{"compound": "In2Ga3AlSb6", "space_group": "Pm", "system": "Si substituting for Al, 1 in 4", "method": "DFT-r2SCAN", "calculated gap between filled and empty levels [eV]": 0.000}
{"compound": "Ac1 Na1 Te2", "system": "(112̄0)-cut slab, ~9 Å thick ({110} of the parent cubic lattice)", "method": "DFT-HSE06", "electron affinity [eV]": 2.53}
{"compound": "In1 Ni5 V1", "space_group": "P4/mmm, tetragonal", "system": "neutral point defect Vac_{Ni} (12-fold site), 28-atom supercell, referenced to the pure elements", "method": "SOGGA11", "remark": "doubtful: it includes the strain energy of another functional's geometry", "formation energy [eV]": 1.05}
{"compound": "Cu1 La1 Ni1 Y1", "space_group": "F4̄3m, cubic", "method": "DFT-PBEsol", "elastic constant C44 [GPa]": 21.77, "Poisson's ratio (Hill average)": 0.350, "longitudinal speed of sound in a polycrystal [km/s]": 3.948, "transverse speed of sound in a polycrystal [km/s]": 1.894, "elastic Debye temperature [K]": 230.7}